Q: What does r2SCAN+rVV10 give for a surface O atom (bonded to 3 Mo, and to Ti of the adsorbate; 0.1 Å above the adsorbate-free surface's top heavy atom; one of 2 alike) beside the adsorbed product of the step Ti(NMe2)4 → Ti(NMe2)3* + NMe2* on Mo(110)-(2×1) with 0.5 ML of O in threefold hollow sites (coverage = 0.89/nm2) (remark: the product may have lower forms)?
A: The shortest O–Mo bond is 2.05 angstrom, the max. O-Mo bond distance is 2.17 angstrom and the O–Ti bond length to the adsorbate is 2.09 angstrom.